DFT results

r2SCAN+rVV10 run on bare C54-TiSi2(001), reaction C4H9S* → C4H9* + S* at a full inhibitor layer of butanethiol (bound by BuSH → C4H9S* + H*; 5.1 per nm²), 1.57 nm² cell (remark: this method missed its lab check on layers' densities and losses; the products may lie far above their lowest places; the slab has a lower form) finished: reaction energy (to the adsorbed products) = 0.55 eV
optB88-vdW//r2SCAN+rVV10 run on clean Cu(111) surface, (cyclopentadienyl)tris(dimethylamido)hafnium adsorbed on a full inhibitor layer of octylphosphonic acid (bound by OctPO3H2 → PC8H18O3* + ½ H2; 5.4 per nm²), less one molecule per cell,, 1.48 nm² cell (remark: not checked against measurements; the reference layer relaxed to a lower form) finished: molecular adsorption energy (negative if bound) = -0.82 eV
transition-state theory on HSE06-D3(BJ)//r2SCAN+rVV10 run on amorphous Al2O3 with 7.2 OH per nm², carrying the product of O-H* + RuCpEt(CO)2 → O-RuEt(CO)2* + CpH, reaction RuEt(CO)2* + H2 → RuH(CO)2* + C2H6, 1.11 nm² cell, gas at 10 Pa (remark: not checked against measurements; a higher saddle may lie on the way; one patch of a glass that a learned potential made; the precursor's own reaction is doubtful; the slab has a lower form) finished: log10 of the net rate per site in s⁻¹, ignoring competing reactions (150 °C) = -3.3, log10 of the net rate per site in s⁻¹, ignoring competing reactions (250 °C) = -2.2, log10 of the net rate per site in s⁻¹, ignoring competing reactions (350 °C) = -1.5, log10 of the net rate per site in s⁻¹, ignoring competing reactions (450 °C) = -0.9
transition-state theory on rev-vdW-DF2//r2SCAN+rVV10 run on wz-CoO(0001) with 5.7 bridging OH nm⁻², as a model of the native oxide on cobalt, reaction [C4H9S]* + Ru(tmm)(CO)3 → [C4H9S]Ru(tmm)(CO)2* + CO (Ru(tmm)(CO)3 = tricarbonyl(trimethylenemethane)ruthenium) at a full inhibitor layer of butanethiol (bound by BuSH + OH* → C4H9S* + H2O; 5.7 per nm²), 1.40 nm² cell, gas at 10 Pa (remark: not checked against measurements; from a constrained structure, not a true saddle; the final products' energy is unknown; this method nearly closes the oxide's gap; with estimated vibrations) finished: log10 of the net rate per site in s⁻¹, ignoring competing reactions (150 °C) = -77.6, log10 of the net rate per site in s⁻¹, ignoring competing reactions (250 °C) = -62.9, log10 of the net rate per site in s⁻¹, ignoring competing reactions (350 °C) = -52.9
rev-vdW-DF2//r2SCAN+rVV10 run on hydroxylated α-cristobalite SiO2(101) (4.9 single silanols/nm²), reaction O-H* + Hf(MeCp)2Me(OMe) → O-Hf(MeCp)2(OMe)* + CH4 (Hf(MeCp)2Me(OMe) = methoxo(methyl)bis(methylcyclopentadienyl)hafnium), 1.63 nm² cell (remark: not checked against measurements) finished: reaction energy (from the separated reactants to the separated products) = -2.27 eV
rev-vdW-DF2//r2SCAN+rVV10 run on Si0.5Ge0.5(100)-(2×1) with the dangling bond of each dimer atom saturated by one H, reaction Si-H* + RuCp2 → Si-Ru(C5H5)* + CpH (with further changes of bonds; RuCp2 = bis(cyclopentadienyl)ruthenium), 1.22 nm² cell (remark: not checked against measurements; one random arrangement of the alloy; the gaseous product is hardly bound there) finished: reaction energy (from the separated reactants to the adsorbed products) = 1.00 eV
transition-state theory on r2SCAN+rVV10 run on clean Rh(111) surface, MoOCl4 adsorbed, 0.99 nm² cell, gas at 10 Pa (remark: a lower, reacted state exists; r2SCAN+rVV10's magnetism here may be an artefact) finished: log10 of the equilibrium fractional coverage by the intact molecule, ignoring reactions (250 °C) = 0.0
transition-state theory on r2SCAN+rVV10 run on Si(100)-(2×1), with one H on each dimer atom, carrying the product of Si-H* + MoO2Cl2 → Si-MoO2Cl* + HCl (with one of its O inserted into a bond of the surface), reaction MoOCl(μ-O)* + H2 → MoHO(μ-O)* + HCl, 1.18 nm² cell, gas at 10 Pa (remark: not checked against measurements; a barrierless path may exist; a lower path may exist; a spin crossing wasn't calculated; the precursor's own reaction is doubtful) finished: Arrhenius activation energy of the reaction from the adsorbed state (250 °C) = 1.37 eV, log10 of the prefactor of the reaction from the adsorbed state in s⁻¹ (250 °C) = 13.6, log10 of the rate constant of the reaction from the adsorbed state in s⁻¹ (250 °C) = 0.3, log10 of the reverse rate constant in s⁻¹ (250 °C) = 11.4
transition-state theory on rev-vdW-DF2//r2SCAN+rVV10 run on clean Co(0001) surface, reaction [C4H7O]* + Ru(tmm)(CO)3 → [C4H7O]Ru(tmm)(CO)2* + CO (Ru(tmm)(CO)3 = tricarbonyl(trimethylenemethane)ruthenium) at a full inhibitor layer of butanal (bound by butanal → C4H7O* + ½ H2; 6.1 per nm²), 1.47 nm² cell, gas at 10 Pa (remark: not checked against measurements; from a constrained structure, not a true saddle; with estimated vibrations) finished: log10 of the rate constant of the reaction from the adsorbed state in s⁻¹ (250 °C) = -48.8
transition-state theory on ωB97M-V//r2SCAN+rVV10 run on β-Si3N4(0001) with 6.0 OH and 6.0 NH per nm², carrying the product of O-H* + Mo(MeCp)(CO)2(NO) → O-Mo(CO)2(NO)* + MeCpH, reaction Mo(CO)2(NO)* + H2 → Mo(CO)(NO)(H2)* + CO, 1.50 nm² cell, gas at 10 Pa (remark: not checked against measurements; a higher saddle may lie on the way; the precursor's own reaction is doubtful; the saddle may be that of another motion; the slab has a lower form) finished: log10 of the net rate per site in s⁻¹, ignoring competing reactions (150 °C) = -5.2, log10 of the net rate per site in s⁻¹, ignoring competing reactions (250 °C) = -3.4, log10 of the net rate per site in s⁻¹, ignoring competing reactions (350 °C) = -2.2, log10 of the net rate per site in s⁻¹, ignoring competing reactions (450 °C) = -1.4
r2SCAN+rVV10 run on clean Ru(0001) surface, reaction C4H11OSi* → CH2* + C3H9OSi* at a full inhibitor layer of methoxytrimethylsilane (bound by SiMe3(OMe) → SiC4H11O* + ½ H2; 2.5 per nm²), 1.57 nm² cell (remark: an unconfirmed saddle; some of the layer's molecules broke further as it was packed) finished: Bader charge of the reacting Si atom at the transition state = 2.95 e, Bader charge of the reacting C atom at the transition state = -1.07 e, Bader charge of the reacting O atom at the transition state = -1.38 e
transition-state theory on ωB97M-V//r2SCAN+rVV10 run on HfO2(-111) (monoclinic, hydroxylated, terminal OH 2.3/nm², bridging OH 2.3/nm²), reaction Ru(tmm)(CO)3 → RuC7H6O3* (in which the surface's O-H bond parts; Ru(tmm)(CO)3 = tricarbonyl(trimethylenemethane)ruthenium) at a full inhibitor layer of (dimethylamino)trimethylsilane (bound by SiMe3(NMe2) + H* → SiC3H9* + C2H7N; 3.1 per nm²), less one molecule per cell,, 1.31 nm² cell, gas at 10 Pa (remark: not checked against measurements; the reference layer relaxed to a lower form; with estimated vibrations) finished: Arrhenius activation energy of the reaction from the adsorbed state (250 °C) = 1.09 eV, log10 of the rate constant of the reaction from the adsorbed state in s⁻¹ (250 °C) = 2.6, log10 of the reverse rate constant in s⁻¹ (250 °C) = 4.6, log10 of the forward rate per site in s⁻¹, ignoring the reverse reaction (250 °C) = -6.1